formula, symmetry, method, volume [Å³/atom]
Zn2SbTe, P-6m2, WC, 22.3